Simulation summary

crystal & theory & remark & result \\
\hline
cyclo[CH₂CH₂CH₂CH₂CH]* → cyclo[CH₂CH₂CH₂CHCH]* + H* on Ru(0001) & harmonic transition-state theory on RPBE//rev-vdW-DF2 & - & log10(k_1/s⁻¹), forward step, T = 200 °C 12.3; log10(k_1/s⁻¹), forward step, T = 300 °C 12.5; log10(k_1/s⁻¹), forward step, T = 400 °C 12.6; log₁₀(k_−1/s⁻¹), reverse step, per site with θ = 1 for each reacting adsorbate, T = 300 °C 6.9 \\
surface step cyclo[CH(SiH₃)CHCHCHCH]* → (Cp)* + SiH₃* on the Ru/Si-terminated CsCl-type RuSi(110) surface & harmonic transition-state theory on rev-vdW-DF2 & this method missed its lab check on barriers; it probably has a faster way to split & log10(k_1/s⁻¹), forward step, T = 200 °C 3.8; log10(k_1/s⁻¹), forward step, T = 300 °C 5.7; log10(k_1/s⁻¹), forward step, T = 400 °C 7.0; log₁₀(k_−1/s⁻¹), reverse step, per site with θ = 1 for each reacting adsorbate, T = 300 °C 7.3; log10 of the fraction of gas-phase collisions with the surface that lead to reaction at 300 °C 0.0 \\
elementary step CHCHCHCHCCH* + O* → CHCCHCHCCH* + OH* on Mo(111) & harmonic transition-state theory on optB88-vdW//rev-vdW-DF2 & the same calculation in rev-vdW-DF2 missed its lab check on barriers & log10 of the forward rate coefficient in s⁻¹ per surface site at 200 °C, for unit coverages of the reactants -0.8; log10 of the forward rate coefficient in s⁻¹ per surface site at 300 °C, for unit coverages of the reactants 1.6; log10 of the forward rate coefficient in s⁻¹ per surface site at 400 °C, for unit coverages of the reactants 3.3; log₁₀(k_−1/s⁻¹), reverse step, per site with θ = 1 for each reacting adsorbate, T = 300 °C -1.6 \\
reaction Rh(Cp)* + H* → Rh* + CpH* on Rh(111) & harmonic transition-state theory on optB88-vdW//rev-vdW-DF2 & the same calculation in rev-vdW-DF2 missed its lab check on barriers; the path may rise further; a lower path, on which other bonds change too, may exist; only an estimate, as no saddle converged & log10 of the forward rate coefficient in s⁻¹ per surface site at 200 °C, for unit coverages of the reactants -3.7; log10 of the forward rate coefficient in s⁻¹ per surface site at 300 °C, for unit coverages of the reactants -0.7; log10 of the forward rate coefficient in s⁻¹ per surface site at 400 °C, for unit coverages of the reactants 1.4; log₁₀(k_−1/s⁻¹), reverse step, per site with θ = 1 for each reacting adsorbate, T = 300 °C 7.1 \\